At the HSE06 level, the As interstitial in diamond cubic Si (in the lowest-energy configuration along its migration path) (remark: the same calculation in r2SCAN missed its lab check) shows a ΔV_rel (q = -1, EF = EV) of 18.0 Å3 and a relaxation volume for q = -1, EF at the CBM of 20.9 Å3. According to optB86b-vdW on r2SCAN geometries, Sn migration by the vacancy mechanism in CoSi2 (space group Fm-3m) (on Si's site, paired with a vacancy of Si) (remark: the same calculation in r2SCAN missed its lab check; a structure wasn't relaxed in its final electronic state) has an extrinsic diffusion activation energy (fixed vacancy concentration) of 1.10 eV. According to rev-vdW-DF2//r2SCAN+rVV10, the reaction MoCl5 → MoCl4* + Cl* at a full inhibitor layer of acetic acid (bound by AcOH → C2H3O2* + ½ H2; 6.8 per nm²) on bare Co(0001) (1.47 nm² cell) (remark: not checked against measurements; from a constrained structure, not a true saddle; the inhibitors move aside, over an unknown barrier) has an apparent activation energy relative to the separated reactants of 0.52 eV. At the B3LYP-D4/C-PCM level, the aqueous cleavage of the Si-O bond of Si(OH)3-OSi(OH)3 (a cluster model of SiO2) by water (helped by H3PO4) (3 further explicit waters, etchant at 1 mol/L, associative path) (remark: this method missed its lab check; a lower path may exist) shows a Gibbs free energy increase at 25 °C between the two points that define the ωB97M-V barrier of 88.3 kJ mol⁻¹. At the ωB97M-V//ωB97X-D3(BJ) level, gaseous OsCl4⁺ (doublet, cation of: osmium tetrachloride) shows a quartet-state electronic energy with respect to the doublet state of 0.23 eV. At the PBEsol level, Ag on Si's site in TiSi2 (space group Fddd) (with a the shortest axis and c the longest) (remark: not checked against measurements) shows a ΔEf relative to the most stable Ag site (Ti-rich limit set by E_f = 0 for a native defect) of 0.00 eV, a ΔEf relative to the most stable Ag site (Si-rich limit set by E_f = 0 for a native defect) of 3.31 eV and a formation energy relative to the most stable Ag site, at the midpoint of the chemical potential range of 0.66 eV. At the r2SCAN-D4//ωB97X-D3(BJ) level, gaseous GeHMe2Cl (name: chlorodimethylgermane) (remark: not checked against measurements; the ion is at best metastable; a dipole-bound anion wouldn't show in this basis) shows an adiabatic EA of -0.06 eV. At the scalar-relativistic LDA level, a neutral Rb atom interacting with a neutral Te atom in vacuum (most stable electronic state found, E = 0 for the dissociated atoms) (remark: not checked against measurements) shows a pair potential V(r) at r = 1.3 Å of 77.14 eV, a pair potential V(r) at r = 1.4 Å of 53.06 eV, a pair potential V(r) at r = 1.5 Å of 36.45 eV, a pair potential V(r) at r = 1.6 Å of 25.04 eV, a pair potential V(r) at r = 1.8 Å of 11.70 eV and a pair potential V(r) at r = 2 Å of 4.832 eV. According to HSE06 on r2SCAN geometries, an O atom (bonded to 2 In and 1 Ga at 1.83 to 2.17 Å) (the higher in coupling of 2 such) in amorphous In-Ga-O with In:Ga = 3:1 (defect-free quenched configuration #2) (remark: such values missed their lab check; a learned potential made the glass) has an oxygen-17 quadrupolar coupling C_Q of 5.80 MHz. At the transition-state theory on r2SCAN+rVV10 level, the reaction [C2H3O2]* + Mo(MeCp)(CO)2(NO) → [C2H3O2]Mo(MeCp)(CO)(NO)* + CO (Mo(MeCp)(CO)2(NO) = dicarbonyl(methylcyclopentadienyl)(nitrosyl)molybdenum) at a full inhibitor layer of acetic acid (bound by AcOH + OH* → C2H3O2* + H2O; 5.4 per nm²), less one molecule per cell, on amorphous Al2O3 with 7.2 OH per nm² (1.11 nm² cell, gas at 10 Pa) (remark: not checked against measurements; an unconfirmed saddle; one patch of a glass that a learned potential made; the reference layer relaxed to a lower form; the slab has a lower form; with estimated vibrations) shows an activation energy of the reaction from the adsorbed state, from the local Arrhenius slope at 250 °C of 1.85 eV, a log10 of the prefactor of the reaction from the adsorbed state in s⁻¹ at 250 °C of 12.9, a log10 of the rate constant from the adsorbed state in s⁻¹ at 250 °C of -4.9, a log10 of the reverse rate constant in s⁻¹ at 250 °C of 6.9 and a log10 of the reaction probability at 250 °C of -15.3. According to LDA, wurtzite AlN doped with 33.3% Gd on the cation sites ((0001) thin film under -2% biaxial strain, one quasirandom Al32Gd16N48 supercell) (remark: the same calculation in r2SCAN+rVV10 missed its lab check) has an ordinary component of the high-frequency dielectric tensor, E ⊥ c of 5.95 and an out-of-plane optical dielectric constant (parallel to c) of 5.97. According to r2SCAN+rVV10, an isolated Li atom on suspended defect-free single-layer 2H-MoS2, strained 2% biaxially in tension (at the first-order saddle point of the penetration path) (remark: the spin state depends on the k-mesh; the saddle is unconfirmed) has a Hirshfeld atomic spin moment, Li of 0.07 μ_B and a total magnetization of 3 μ_B. According to RPBE//r2SCAN+rVV10, the removal of one surface atom as Al(g) on adsorbate-free Al(110) (0.90 nm² surface cell) (remark: not checked against measurements; an upper bound) has a removal energy of the most easily removed site found, with surface species providing any ligands of 3.27 eV. At the r2SCAN+rVV10 level, the reaction Cl* + H* → HCl(g) (recombinative desorption) at neighbouring atoms of two dimers in one row (Si-Cl and Si-H) on otherwise clean pseudomorphic Si0.75Ge0.25(001)-2×1 on Si (−1.0% in-plane strain) (2.36 nm² surface cell) (remark: one random arrangement of the alloy; the saddle may be that of another motion) shows a R(Cl-H) in the transition-state geometry, new bond of 1.29 Å, a d(Si–H) at the TS (bond cleaved) of 3.62 Å, a d(Si–Cl) at the TS (bond cleaved) of 2.70 Å and a lower limit of the transition-state imaginary frequency of 238 cm-1. According to r2SCAN + Boltzmann transport with a constant mean free path, Pt5Al3 (space group Pbam) (r²SCAN geometry, c < a < b setting) (remark: this method missed its lab check) has an ordinary Hall effect (OHE) coefficient in a weak a-axis magnetic field at 295 K (negative for electrons) of -8.48 ×10⁻¹⁰ m³/C, an ordinary Hall coefficient for B ∥ b and ωcτ ≪ 1 at 295 K (RH < 0 for electrons) of -4.95 ×10⁻¹⁰ m³/C, a low-field ordinary Hall coefficient RH at 295 K for B ∥ c of -3.42 ×10⁻¹⁰ m³/C and an ordinary Hall effect (OHE) coefficient averaged over orientations at 295 K (weak field, negative for electrons) of -5.62 ×10⁻¹⁰ m³/C. At the transition-state theory with Eckart tunneling on ωB97M-V//ωB97X-D3(BJ) level, the gas-phase oxidative-addition pathway from RhCl(PF3)2 + Si2H6 to Rh(SiH3)2Cl(PF3)2 (remark: this method missed its lab check on rates; in ωB97M-V at 300 °C it's limited by collisions, so only an upper bound; overstated, as the saddle lies below the reactants; may be far slower at low pressure) shows a log10 of the reaction efficiency k/k_coll at 100 °C in the high-pressure limit of 0.0, a log10 of the reaction efficiency k/k_coll at 200 °C in the high-pressure limit of 0.0, a log10 of the reaction efficiency k/k_coll at 300 °C in the high-pressure limit of 0.0 and a log10 of the reaction efficiency k/k_coll at 400 °C in the high-pressure limit of -0.1.